Computed values

Within HSE06 hybrid DFT, a Cr_{Ge} center in diamond-cubic germanium (at the measured lattice, charge 0, spin 1, about Td symmetry, nucleus: Cr with 4 Ge at 2.47 to 2.48 Å, part of the defect and with the most spin) (remark: not checked against measurements; may be spin-contaminated) is found to have a ⁵³Cr quadrupole coupling constant of 0.00 MHz. The Zn_{Si}-Cr_{i} associate in diamond cubic silicon (charge -1, spin 5/2, about C3v symmetry, nucleus: Cr with 1 Zn at 2.48 Å and 9 Si at 2.51 to 2.78 Å, part of the defect and with the most spin) was studied in DD-PBE0 on HSE06 geometries (remark: not checked against measurements), where its ⁵³Cr quadrupole coupling constant equals 5.01 MHz.